DFT results

Within r2SCAN, amorphous La2Si2O7 with one added In atom (charge +1, mean over cells' lowest sites) (remark: a learned potential made the glass) is found to have an atoms-in-molecules (AIM) charge on In of 0.82 e and a M_tot of 0.0 μB. Within r2SCAN+rVV10, the band of the rock of CH3 bonded to C (mixed with the rock of CH2 bonded to C and O; the highest in wavenumber of 3 such; 3 modes per cell) at the reacting site after the step O-H* + Hf(OEt)4 → O-Hf(OEt)3* + EtOH on α-cristobalite SiO2(101) surface with 4.9 single silanol groups per nm² (1.6 nm² cell) (remark: not checked against measurements; the product may have lower forms) is found to have a per-cell infrared absorption intensity for light polarized normal to the surface of 16 km/mol.